Computed values

Task: estimate the r2SCAN result for orthorhombic TiAlSe₃ (No. 62).
Answer: volume 20.4 Å³ per atom

Task: estimate the PET-OMAD-S (machine-learned potential) result for In2GaAlN4 (P3m1).
Answer: volume 13.2 Å³ per atom

Task: estimate the GFN1-xTB (tight binding) result for trigonal GeSi₂ (No. 164) (-1.2% biaxial strain in the (0001) plane).
Answer: volume 22.3 Å³ per atom

Task: estimate the MACE-MPA-0 (machine-learned potential) result for tetragonal V₂Ru₄ZnSi (No. 129) (+3% biaxial strain in the (100) plane).
Answer: volume 13.8 Å³ per atom